Q: What does r2SCANh give for Cu₂BeGeS₄ (I4̄2m)?
A: The average volume per atom is 17.1 A^3/atom.

Q: What does DFT (r2SCAN) give for Ni₇SnP₂ (I4/mmm)?
A: The shear modulus G is 69 GPa.

Q: What does the study of a defect (r2SCAN, against HSE06's band edges) give for interstitial S in Mg2ZrO4 (C2/m)?
A: The defect formation energy E_f (EF at midgap, most favorable chemical potentials) is 2.51 eV and the midgap interstitial formation energy E_form relative to the elemental phase is 2.51 eV.

Q: What does r2SCAN+rVV10 give for ThCr2Ge2C (P4/mmm)?
A: The net spin moment is 0.00 μB per atom.

Task: estimate the the study of doping limits (r2SCAN, against HSE06's band edges) result for Zn₃V₂O₈ (Cmce).
Answer: n-type doping limit below the conduction band minimum 0.73 eV and Fermi-level limit for hole doping, measured upward from the top of the valence band 1.44 eV

Task: estimate the DFT (r2SCAN) result for Ba₂MgCu₂ (Immm).
Answer: formation energy per atom 0.03 eV atom⁻¹

Task: estimate the DFT (r2SCAN) result for a (011)-oriented TiNi₆Zn surface (Cmmm).
Answer: vacuum work function 4.76 eV

Task: estimate the hybrid DFT (HSE06) result for KTl(CN)₄ (I4₁/a).
Answer: calculated minimum vertical gap between the valence and conduction bands 7.24 eV and calculated band gap with SOC 7.10 eV

Task: estimate the DFT (r2SCAN) result for a (211)-oriented ordered Nb₃In₀.₅Al₀.₅ surface (Pm3̄).
Answer: vacuum work function 3.94 eV

Q: What does r2SCAN+rVV10 give for Cu₁₆Hg₈AuSi₇Te₂₄S₈ (P1)?
A: The formation energy per atom is -0.17 eV atom⁻¹.

Q: What does DFT (r2SCAN) give for a (0001)-oriented LiIr surface (P6̄m2)?
A: The vacuum work function is 2.28 eV.

Q: What does DFT (r2SCAN) give for Nb₂Te (C2/m)?
A: The formation energy per atom is -0.33 eV atom⁻¹.

Q: What does r2SCAN0 give for Al2SnO5 (Cmcm)?
A: The calculated energy band gap is 6.51 eV.

Task: estimate the DFT (r2SCAN) result for a (112)-oriented KNd₂NbO₆ surface (P2₁/c).
Answer: E_surf 0.95 J m⁻²

Task: estimate the a learned potential, harmonic, on a structure that the potential relaxed and DFT didn't result for ZnTiN₂ (P3m1).
Answer: lowest Γ-point optical phonon frequency from a machine-learned potential (negative if imaginary) 79 cm-1, maximum phonon frequency at Γ from a machine-learned interatomic potential (no NAC) 719 cm-1, lowest phonon frequency at cell-doubling wavevectors from a machine-learning potential (negative if imaginary) 53 cm-1, largest imaginary phonon frequency from a machine-learning potential (given as negative, 0 if none) 0 cm-1, MLIP maximum phonon frequency 765 cm-1 and first moment of the normalised phonon DOS from a machine-learned potential 369 cm-1

Q: What does DFT (r2SCAN) give for Ca4Ir3O10 (P21/c) (remark: the magnetic order is undecided)?
A: The largest local moment is 0.16 μB, the spontaneous magnetization is 0.05 T and the absolute DOS spin polarization at EF is 89 %.

Q: What does hybrid DFT (HSE06) give for ScInSe₂ (R3̄m)?
A: The calculated energy band gap is 0.54 eV.

Task: estimate the r2SCAN+rVV10 result for Mg24Zn7MoTe32 (P-42m).
Answer: shear modulus G 14 GPa and Young's modulus E 37 GPa

Q: What does r2SCAN+rVV10 give for NdH2Cl (R-3m)?
A: The average volume per atom is 16.1 A^3/atom.

Task: estimate the DFT (r2SCAN) result for Sc₆AsS₃ (C2/m).
Answer: average volume per atom 20.5 A^3/atom

Task: estimate the DFT (r2SCAN) result for Sc₆Al₂N (Fm3̄m).
Answer: bulk modulus K 83 GPa

Task: estimate the DFT (r2SCAN) result for a (112̄1)-oriented UCoAl surface (P6̄2m).
Answer: r2SCAN energy change on adsorption of H₂O without dissociation -0.72 eV

Q: What does DFT (r2SCAN) give for a (101̄4)-oriented MgGa₂As₂ surface (R3̄m)?
A: The E_surf is 0.51 J m⁻².

Task: estimate the DFT (PBEsol) result for AgCd₂AlS₄ (I4̄2m).
Answer: formation energy per atom -0.69 eV atom⁻¹